Calculated properties

Hf4C3Se [Cmmm, orthorhombic] by MACE-MPA-0 (machine-learned potential) -> shear modulus (VRH average) 120.0 GPa, Hill-averaged Young's modulus 304.5 GPa, VRH Poisson's ratio 0.268, longitudinal sound speed in the polycrystalline material 5.595 km/s, polycrystalline transverse sound velocity 3.149 km/s, elastic-constant Debye temperature T_D 430.6 K
Cr4IrCoSi2 [P-4m2, tetragonal] by r²SCAN (remark: doubtful) -> magnetic moment 1.0 μB per atom